DFT results

LiCdBO₃ in P-1 (gap: HSE06, wavelength: 589, thickness: 500) was studied in an independent-particle absorption spectrum (r²SCAN, shifted to HSE06's gap), where its calculated blueshift of the optical absorption onset from the electronic band gap equals 0.82 eV, its n(589 nm) equals 1.75 and its optical birefringence at 589 nm equals 0.080.